Simulation summary

At the HSE06 on r2SCAN+rVV10 geometries level, a rocksalt (RS) Al0.75Sc0.25N supercell with substitutional doping of 2.08 Mg per 100 cations and 2.08 O per 100 anions (unstressed, disorder represented by a single Al35Sc12MgN47O quasirandom cell) (remark: the same calculation in r2SCAN+rVV10 missed its lab check) shows an energy relative to the wurtzite phase of 152.7 meV per formula unit.
At the PBEsol molecular dynamics level, one impact of a neutral 25 eV Ar atom on fluorinated monoclinic HfO2(-111) surface with 18.3 F atoms per nm² (incident along the normal, aimed at a point 0.1 Å from the middle of the widest gap between the top atoms, on a line that passes 1.73 Å from F 1.0 Å above the top and 1.85 Å from F 0.3 Å above the top, slab at 0 K) (remark: not checked against measurements; one trajectory, not a mean) shows a greatest depth of the Ar (below the host's highest atom, negative above it) of -1.00 Å and a greatest recoil energy of any of the slab's atoms of 7.01 eV.
According to transition-state theory with Eckart tunneling on ωB97M-V//ωB97X-D3(BJ), the gas-phase ligand exchange NiCp2 + AlH3 → NiHCp + AlH2Cp (remark: not checked against measurements; in ωB97M-V at 300 °C it's limited by the products' separation, so only an upper bound; overstated, as the saddle lies below the reactants) has a log10 of the rate constant in cm³ molecule⁻¹ s⁻¹ (100 °C, high-pressure limit) of -18.2, a log10 of the rate constant in cm³ molecule⁻¹ s⁻¹ (200 °C, high-pressure limit) of -15.7, a log10 of the rate constant in cm³ molecule⁻¹ s⁻¹ (300 °C, high-pressure limit) of -14.1 and a log10 of the rate constant in cm³ molecule⁻¹ s⁻¹ (400 °C, high-pressure limit) of -13.3.
At the HSE06 on r2SCAN geometries level, Sb-doped SiGe (F-43m, 3.7×10²⁰ cm⁻³, 1.56% of Ge sites substituted) (ordered alloy, periodically repeated neutral dopants, lattice constants fixed at the undoped r2SCAN values, no SOC) (remark: not checked against measurements) shows an energy of the conduction valley at L relative to the band edge (undoped host) of 0.427 eV and a change on doping in the energy of the conduction valley at L relative to the band edge of 0.011 eV.
According to r²SCAN, triclinic Hg1 K1 (#2) (r2SCAN-optimized geometry with lattice parameters a < b < c) has a product ρλ of resistivity and mean free path (constant mean free path, from the conductivity's mean over directions) of 40.6 ×10⁻¹⁶ Ω m².
At the PBEsol ΔSCF on r2SCAN+rVV10 geometries level, a C atom (in C12H14Hf; bonded to 3 C and Hf; one of 2 alike) of the adsorbed product of the step O-Hf(MeCp)2(OMe)* + H → O-Hf(MeCp)2* + MeOH (earlier: Hf(MeCp)2Me(OMe) binds at O-H and loses Me as CH4) on α-cristobalite SiO2(101) with 4.9 single silanols per nm² (coverage 0.61 per nm²) (remark: not checked against measurements; the product may have lower forms) shows a core-level C 1s binding-energy shift (relative to C bonded to 3 C and Hf in gaseous Hf(MeCp)2Me(OMe)) of 0.01 eV.
At the ωB97M-V/SMD//B3LYP-D4 level, the aqueous cleavage of the Ge-Ge bond of Ge(GeH3)(OH)2-GeH3 (a cluster model of germanium) by HF with HCl (3 additional explicit water molecules, 1 M preassociated etchant, associative pathway) (remark: this method missed its lab check; ωB97M-V's barriers for Ge and SiGe are far above those from measured etch rates) shows a gas-phase electronic part of the Gibbs energy barrier at 25 °C of 160.9 kJ/mol, a continuum solvation part of the Gibbs energy barrier at 25 °C of -29.4 kJ/mol, a zero-point part of the Gibbs energy barrier at 25 °C of 1.2 kJ/mol, a thermal enthalpy part of the Gibbs energy barrier at 25 °C of -7.8 kJ/mol and an entropic (-TΔS) part of the Gibbs energy barrier at 25 °C of 14.5 kJ/mol.
At the B2GP-PLYP-D3(BJ)//ωB97X-D3(BJ) level, the gas-phase dissociative ionization e⁻ + As(NMe2)3 → As(NMe2)2⁺ + NMe2 + 2 e⁻ (remark: not checked against measurements) shows a thermochemical threshold energy at 0 K of 8.18 eV.
According to LC-ωPBE-D3(BJ)/SMD//B3LYP-D4 with no outer waters, the aqueous conversion of [Mn(NH3)(H2O)6]²⁺ (pentagonal bipyramidal, sextet) to [Mn(NH3)(H2O)5]²⁺ (octahedral, sextet) (balanced by liquid water) (remark: not checked against measurements) has a standard Gibbs energy change at 25 °C of -27.5 kJ/mol.
According to r2SCAN-D4//ωB97X-D3(BJ), gaseous CFI (name: fluoroiodomethylene) (remark: this method's mean absolute error is over its lab check's limit) has a vertical ionization energy of 9.62 eV.
According to r2SCAN+rVV10, the reaction Mo(NtBu)2(NMe2)2 → Mo(NtBu)(NMe2)2* + NtBu* (Mo(NtBu)2(NMe2)2 = bis(tert-butylimido)bis(dimethylamido)molybdenum) on clean Ru(0001) surface (slab cell with a surface area of 1.57 nm²) (remark: not checked against measurements; other bonds change too) has a reaction energy (from the separated reactants to the adsorbed products) of -5.53 eV.
According to DFT-LDA, sphalerite-type GaN in which compensating vacancies account for 2.08% of the cation positions and 2.08% of the N positions (Ga47N47 supercell, cell shape and volume relaxed to zero stress) (remark: not checked against measurements; a structure wasn't relaxed in its final electronic state; sensitive to the k-mesh or electronic state) has an energy relative to the wurtzite phase of 15.9 meV per formula unit.